Computed values

Fe4TiSi3 (space group P4/mmm)
functional: HSE06 hybrid DFT
compression modulus: 278 GPa

ScAu2Zn (space group P4/mmm)
functional: DFT (PBEsol)
compression modulus: 124 GPa

TaNb6Ag (space group Pm-3)
functional: MACE-MPA-0 (machine-learned potential)
compression modulus: 150 GPa

Ca2FeO3 (space group Immm)
functional: DFT (PBEsol)
compression modulus: 115 GPa

Ca2MgTe3 (space group P-3m1)
functional: PET-OMAD-S (machine-learned potential)
compression modulus: 43 GPa

LiVTe2 (space group P63/mmc)
functional: DFT (PBEsol)
compression modulus: 54 GPa

ScAuTe2 (space group R-3m)
functional: DFT (PBEsol)
compression modulus: 42 GPa

SrCaAgSb (space group F-43m)
functional: DFT (PBEsol)
compression modulus: 41 GPa